Simulation summary

formula	symmetry	system	theory	electron effective mass [electron masses]
InAl4As4Sb	R3m	(0001) biaxial strain, ε = -0.5%	DFT (r2SCAN)	0.11
MgZnPbTiO6	R3	-	DFT-LDA	0.46